Compound & Space group & Functional & Result \\
\hline
orthorhombic Cs₅NbS₄F₂ & Amm2 & r2SCAN+rVV10 & electron density of states mass 4.0 m_e; effective density of conduction states at 300 K 2e+20 per cm³; distance to the next conduction band 0.00 eV; hole mass 44 m_e; hole density of states mass 22 m_e; effective density of valence states at 300 K 2.6e+21 per cm³ \\
monoclinic Rb₆Pd₂O₅ & Cm & DFT (r2SCAN) & electron density of states mass 5.6 m_e; effective density of conduction states at 300 K 3.4e+20 per cm³; distance to the next conduction band 0.09 eV; hole mass 15 m_e; hole density of states mass 14 m_e; effective density of valence states at 300 K 1.4e+21 per cm³ \\
orthorhombic Ca₂Ru₂O₇ & Ima2 & DFT (r2SCAN) & electron density of states mass 3.1 m_e; effective density of conduction states at 300 K 1.4e+20 per cm³; distance to the next conduction band of its spin 0.00 eV; hole mass 5.4 m_e; hole density of states mass 7.9 m_e; effective density of valence states at 300 K 5.6e+20 per cm³ \\
trigonal RbCrVI₆ & P312 & r2SCAN+U+rVV10 & electron density of states mass 8.6 m_e; effective density of conduction states at 300 K 6.3e+20 per cm³; distance to the next conduction band of its spin 0.01 eV; distance to the conduction bottom of the other spin 1.87 eV; hole mass 14 m_e; hole density of states mass 8.2 m_e \\
monoclinic TaNbO₄ & C2/m & DFT (r2SCAN) & electron density of states mass 1.5 m_e; effective density of conduction states at 300 K 4.6e+19 per cm³; distance to the next conduction band 0.52 eV; hole mass 2.3 m_e; hole density of states mass 4.0 m_e; effective density of valence states at 300 K 2e+20 per cm³ \\
Li6BeO4 & P63mc & DFT (r2SCAN) & electron density of states mass 1.0 m_e; effective density of conduction states at 300 K 2.6e+19 per cm³; distance to the next conduction band 1.47 eV; hole mass 3.5 m_e; hole density of states mass 6.4 m_e; effective density of valence states at 300 K 4.1e+20 per cm³ \\
Ag2SiP2 & I-42d & DFT (r2SCAN) & electron density of states mass 0.36 m_e; effective density of conduction states at 300 K 5.3e+18 per cm³; distance to the next conduction band 0.91 eV; hole mass 0.28 m_e; hole density of states mass 0.29 m_e; effective density of valence states at 300 K 3.8e+18 per cm³ \\
ZrTiSnO6 & P42nm & DFT (r2SCAN) & electron density of states mass 1.6 m_e; effective density of conduction states at 300 K 5.2e+19 per cm³; distance to the next conduction band 0.55 eV; hole mass 1.9 m_e; hole density of states mass 1.8 m_e; effective density of valence states at 300 K 6.2e+19 per cm³ \\
AgMnF4 & I41md & r2SCAN+U & electron density of states mass 8.8 m_e; effective density of conduction states at 300 K 6.5e+20 per cm³; distance to the next conduction band of its spin 0.00 eV; distance to the conduction bottom of the other spin 1.80 eV; hole mass 3.3 m_e; hole density of states mass 2.0 m_e \\
orthorhombic LiYNpS₄ & Imma & r2SCAN+rVV10 & electron density of states mass 12 m_e; effective density of conduction states at 300 K 1.1e+21 per cm³; distance to the next conduction band of its spin 0.00 eV; hole mass 3.6 m_e; hole density of states mass 3.7 m_e; effective density of valence states at 300 K 1.8e+20 per cm³ \\
monoclinic Eu₂Mg(BO₃)₂ & C2/m & DFT (r2SCAN) & electron density of states mass 0.64 m_e; effective density of conduction states at 300 K 1.3e+19 per cm³; distance to the next conduction band of its spin 0.67 eV; distance to the conduction bottom of the other spin 0.68 eV; hole mass 11 m_e; hole density of states mass 12 m_e \\
orthorhombic Sr₃As₂ & Pnma & r2SCAN+rVV10 & electron density of states mass 0.26 m_e; effective density of conduction states at 300 K 3.3e+18 per cm³; distance to the next conduction band 0.05 eV; hole mass 0.98 m_e; hole density of states mass 1.3 m_e; effective density of valence states at 300 K 3.8e+19 per cm³ \\
monoclinic PdNpBr₆ & C2/m & r2SCAN+rVV10 & electron density of states mass 6.1 m_e; effective density of conduction states at 300 K 3.7e+20 per cm³; distance to the next conduction band of its spin 0.12 eV; hole mass 3.2 m_e; hole density of states mass 7.2 m_e; effective density of valence states at 300 K 4.8e+20 per cm³ \\
RbLiBeH4 & P21/m & DFT (r2SCAN) & electron density of states mass 2.8 m_e; effective density of conduction states at 300 K 1.2e+20 per cm³; distance to the next conduction band 0.40 eV; hole mass 3.6 m_e; hole density of states mass 10 m_e; effective density of valence states at 300 K 8.3e+20 per cm³ \\
rhombohedral Rb₂HgV₂O₇ & R3̄m & DFT (r2SCAN) & electron density of states mass 3.1 m_e; effective density of conduction states at 300 K 1.4e+20 per cm³; distance to the next conduction band 0.30 eV; hole mass 4.0 m_e; hole density of states mass 9.6 m_e; effective density of valence states at 300 K 7.5e+20 per cm³ \\
hexagonal K₂NaSb & P6₃/mmc & r2SCAN+rVV10 & electron density of states mass 0.17 m_e; effective density of conduction states at 300 K 1.7e+18 per cm³; distance to the next conduction band 1.74 eV; hole mass 1.9 m_e; hole density of states mass 3.2 m_e; effective density of valence states at 300 K 1.5e+20 per cm³ \\